WGa4 intermetallic (Im-3m, cubic); DFT (r2SCAN); states at Fermi level with spin-orbit coupling: 0.04 per eV per atom
In6GaBi2 (Amm2); r²SCAN+rVV10; states at Fermi level with spin-orbit coupling: 0.44 per eV per atom
HfTa2Nb3 intermetallic (P4/mmm, tetragonal); DFT (r2SCAN); states at Fermi level with spin-orbit coupling: 1.59 per eV per atom; cohesive energy with spin-orbit coupling: 6.64 eV/atom
chromium vanadium telluride Cr2VTe6 (C2/m, monoclinic); r²SCAN+rVV10; states at Fermi level with spin-orbit coupling: 0.41 per eV per atom
Ti4TaNi5Sn5 intermetallic (R3m, rhombohedral); DFT (r2SCAN); states at Fermi level with spin-orbit coupling: 0.30 per eV per atom
Cu5SnP (P4/mmm); DFT (r2SCAN); states at Fermi level with spin-orbit coupling: 0.25 per eV per atom
barium platinum silicide BaPtSi3 (I4mm, tetragonal); DFT (r2SCAN); states at Fermi level with spin-orbit coupling: 0.32 per eV per atom
Sr2Ir3PtSn4 intermetallic (P-4m2, tetragonal); DFT (r2SCAN); states at Fermi level with spin-orbit coupling: 0.68 per eV per atom
nickel platinum germanide Ni12PtGe3 (P4/mmm, tetragonal); DFT (r2SCAN); states at Fermi level with spin-orbit coupling: 1.02 per eV per atom
NiAuZn3 intermetallic (P2_1/m, monoclinic); DFT (r2SCAN); states at Fermi level with spin-orbit coupling: 0.29 per eV per atom
lanthanum rhodium platinum germanide La2RhPtGe4 (Amm2, orthorhombic); DFT (r2SCAN); states at Fermi level with spin-orbit coupling: 0.43 per eV per atom
Rh7Sn intermetallic (Fm-3m, cubic); DFT (r2SCAN); states at Fermi level with spin-orbit coupling: 0.92 per eV per atom